Simulation summary

| Formula | Symmetry | Case | Theory | Remark | Axial hyperfine parameter b of ⁹¹Zr (defined by A∥ = a + 2b) [MHz] |
|---|---|---|---|---|---|
| monoclinic ZrO2 | P21/c | N on O's site next to Sc on Zr's site, charge +1, spin 1/2, on the O site with 3 Zr at a mean 2.09 Å, about C1 symmetry, nucleus: Zr with 6 O at 2.06 to 2.27 Å and 1 N at 2.25 Å, 2.25 Å from the atom with the most spin | HSE06 hybrid DFT | the isotropic part lacks core polarization | 0.81 |
| ordered Hf0.5Zr0.5O2 | Pc | Si incorporated on the Hf sublattice complexed with N incorporated on the O sublattice, polar orthorhombic phase, Hf and Zr in alternate (001) planes, charge 0, spin 1/2, on the O site with 2 Hf and 1 Zr at a mean 2.11 Å, about C1 symmetry, nucleus: Zr with 6 O at 2.11 to 2.31 Å and 1 N at 2.32 Å, 2.32 Å from the atom with the most spin | r²SCAN on HSE06 geometries | this charge is never the stable one; the isotropic part lacks core polarization; in a test radical the isotropic part was over 25% off the all-electron value | 0.51 |
| zircon (ZrSiO4) | - | Zr vacancy complexed with F incorporated on the O sublattice, charge 0, spin 1/2, about C1 symmetry, nucleus: Zr with 8 O at 1.98 to 2.41 Å, 2.41 Å from the atom with the most spin | PBEsol on HSE06 geometries | this charge is never the stable one; the isotropic part lacks core polarization | 0.34 |
| m-HfO2 | - | Zr incorporated on the Hf sublattice complexed with Si incorporated on the Hf sublattice, charge +1, spin 1/2, about C1 symmetry, nucleus: Zr with 7 O at 2.01 to 2.52 Å, part of the defect, 4.1 Å from the atom with the most spin | PBEsol on HSE06 geometries | the isotropic part lacks core polarization | -0.69 |